First-principles data

formula, symmetry, functional, average first-shell bond length around the I site [Å]
Ag2PbI4, C2/m, DFT-r2SCAN, 2.948